Computed values

crystal  system  theory  remark  Zr 3d5/2 core-level binding energy (CLBE, from the surface's pre-adsorption vacuum level, aligned to one measured peak) [eV]
hydroxyl-covered monoclinic ZrO$_{2}$($\bar{1}$11) with a bridging OH density of 4.5 × 10¹⁴ cm⁻²  surface Zr atom (bonded to 6 O, and to Cl of the adsorbate; 1.3 Å below the adsorbate-free surface's top heavy atom) beside the adsorbed product of the step O-H* + AlMe2Cl → O-AlMeCl* + CH4, coverage 0.75 per nm²  r2SCAN ΔSCF on r2SCAN+rVV10 geometries  its lab check passed, but had no case like this; its calibration, in a metal, may not carry over; the product may have lower forms; less sure for a transition metal in a compound  186.52